Simulation summary

Calculations on ordered Zn₀.₂₅Cd₀.₂₅Hg₀.₅S in #6 (2 + 2 superlattice) with PBEsol yield a volume of 23.6 Å³/atom.